Simulation summary

Compound, Symmetry, Case, Functional, Mean outward shift of the defect site's first shell of neighbours [Å], Largest shift of a host atom [Å]
Cd2Hg3Te6Zn, "P3m1, trigonal", "neutral Cd-on-Hg antisite defect (Cd_Hg) (site 2 of 3), 36-atom cell", r2SCAN meta-GGA, -0.005, 0.009
HfN2Zr, "P-6m2, hexagonal", "neutral Hf vacancy (V_Hf), 36-atom cell", r2SCAN meta-GGA, 0.122, 0.126
TiGeO4, Cmmm, "neutral Ge-on-Ti antisite, 24-atom cell", GGA-PBEsol, -0.031, 0.042
defect chalcopyrite cadmium gallium selenide, -, "neutral Ga-on-Cd antisite defect (Ga_Cd), under +3% of biaxial strain in the (001) plane, 35-atom cell", GGA-PBEsol, -0.093, 0.103
Ge7Si3, "R3m, rhombohedral", "neutral Si-on-Ge antisite defect (Si_Ge) (site 5 of 7), 30-atom cell", GGA-PBEsol, -0.039, 0.042
Bi2O8WZr, "C2, monoclinic", "neutral O vacancy (V_O) (site 1 of 4), 24-atom cell", GGA-PBEsol, 0.244, 0.351
CdS4Se2Zn5, "P3m1, trigonal", "neutral Se vacancy (V_Se) (next to 4 Zn), 36-atom cell", GGA-PBE, -0.193, 0.690
SiC, I4/mmm, "neutral C vacancy, under +2% of biaxial strain in the (001) plane, 32-atom cell", GGA-PBEsol, 0.073, 0.088